| Compound | Space group | System | Theory | Remark | Energy of substitution [eV] |
|---|---|---|---|---|---|
| tetragonal trinickel tetrasulfide | I41/amd, tetragonal | Ga_Ni defect (6-fold site), 1-in-12 replacement | r²SCAN | doubtful: it includes the strain energy of another functional's geometry | -0.16 |
| monoclinic ordered W0.5Mo0.5Si2 | P2, monoclinic | Ge_Si defect (site 4 of 8), 1-in-24 replacement | TPSS | doubtful: it includes the strain energy of another functional's geometry | 0.74 |